First-principles data

MACE-MPA-0+D3(BJ) (machine-learned potential) predicts that trigonal InGa3Se2S2 [P3m1, no. 156] (uniaxial [1-100] strain of +3%, laterally clamped) has a lowest zone-centre optic mode frequency (negative when imaginary) of 23.85 1/cm.

MACE-MPA-0+D3(BJ) (machine-learned potential) predicts that orthorhombic MgSiP2O8 [Amm2, no. 38] has a lowest zone-centre optic mode frequency (negative when imaginary) of 119.1 1/cm.

SevenNet-0 (machine-learned potential) predicts that Ir2PdNiSi4 [Pm] (remark: doubtful: it relaxed to a cell whose proportions differ from the given one's by over 8%) has a lowest zone-centre optic mode frequency (negative when imaginary) of 75.12 1/cm.

PBE+D3(BJ) gives monoclinic WMoS2Se2 [Pm, no. 6] ((001) biaxial strain, ε = -1.5%) a lowest zone-centre optic mode frequency (negative when imaginary) of 127.0 1/cm.

GGA-PBE predicts that rhombohedral ScAl3O6 [R3, no. 146] has a lowest zone-centre optic mode frequency (negative when imaginary) of 232.0 1/cm.

GGA-PBEsol predicts that monoclinic Ti3GeO8 [C2, no. 5] has a lowest zone-centre optic mode frequency (negative when imaginary) of -26.99 1/cm, an average high-frequency dielectric constant of 2.932 and a mean long-wavelength refractive index of 1.712.

PET-OMat-S+D3(BJ) (machine-learned potential) gives rhombohedral MoSeTe [R3m, no. 160] (+4.5% shear deformation between [1-100] and [11-20]) a lowest zone-centre optic mode frequency (negative when imaginary) of 136.2 1/cm.

GGA-PBEsol gives rutile germanium dioxide [P42/mnm, no. 136] a lowest zone-centre optic mode frequency (negative when imaginary) of 150.7 1/cm.

GFN1-xTB (tight binding) predicts that Sn2Si3CGe4 [R3m] has a lowest zone-centre optic mode frequency (negative when imaginary) of -166.0 1/cm.

GGA-PBEsol gives orthorhombic LaScAl2O6 [Imm2, no. 44] (pressure: 4.5 GPa) a lowest zone-centre optic mode frequency (negative when imaginary) of -128.5 1/cm, an average high-frequency dielectric constant of 4.629 and a mean long-wavelength refractive index of 2.151.

GGA-PBEsol gives Cr2O3S3 [Cmmm] a lowest zone-centre optic mode frequency (negative when imaginary) of -156.2 1/cm.

PET-OMat-S (machine-learned potential) gives orthorhombic GeBi2SeTe3 [Imm2, no. 44] a lowest zone-centre optic mode frequency (negative when imaginary) of -67.54 1/cm.

PET-MAD-S 1.6+D3(BJ) (machine-learned potential) gives a two-dimensional (2D) nanosheet of InGaSe2 a lowest zone-centre optic mode frequency (negative when imaginary) of 43.17 1/cm.

PET-OMAD-S (machine-learned potential) gives tetragonal BeZn4Te5 [I-4m2, no. 119] a lowest zone-centre optic mode frequency (negative when imaginary) of 42.94 1/cm.

r²SCAN predicts that trigonal MgZnO2 [P-3m1, no. 164] has a lowest zone-centre optic mode frequency (negative when imaginary) of 83.24 1/cm.

PBE+D3(BJ) predicts that rhombohedral lithium indium oxide [R-3m, no. 166] (under uniaxial strain of -0.75% in the [0001] direction) has a lowest zone-centre optic mode frequency (negative when imaginary) of 138.1 1/cm.